PET-OMat-S (machine-learned potential) predicts that Zr$_{3}$VMoC$_{5}$ in Cm has a formation enthalpy of -0.6 eV atom⁻¹.

DFT (r2SCAN) gives Mn$_{5}$Al$_{2}$ in R$\bar{3}$m a net spin moment of 1.2 Bohr magnetons per atom.